DFT results

In3Ga3NP4As [P1]
functional: DFT-r2SCAN
effective mass of electrons: 0.08 m_e

Cd4Al3GaAs4S4 [R3m]
functional: DFT-r2SCAN
effective mass of electrons: 0.13 m_e

Ba3LaY3O9 [R3]
functional: mBEEF
effective mass of electrons: 0.55 m_e

monoclinic In2Ga2S5Se [C2, No. 5]
functional: r²SCAN+SOC
effective mass of electrons: 0.08 m_e

monoclinic HfPt2S3Se3 [Cm, No. 8]
functional: optB86b-vdW
effective mass of electrons: 0.43 m_e

SnGeZrF8 [Cm]
functional: r²SCAN+rVV10
remark: doubtful
effective mass of electrons: 1.27 m_e

rhombohedral yttrium indium selenide (YInSe3) [R3m, No. 160]
functional: rVV10
effective mass of electrons: 0.18 m_e

monoclinic CrTe2I [C2/m, No. 12]
functional: r²SCAN+D3(BJ)
effective mass of electrons: 0.47 m_e